Simulation summary

Formula & System & Method & Remark & Segregation energy from an interstitial site in bulk Ru (negative if bound) (most stable site) [eV] \\
\hline
B at the (11-22)[1-100] symmetric tilt grain boundary in hcp Ru & one solute atom per 0.95 nm² & DFT (PBEsol) & the same calculation in r2SCAN missed its lab check & -1.62 \\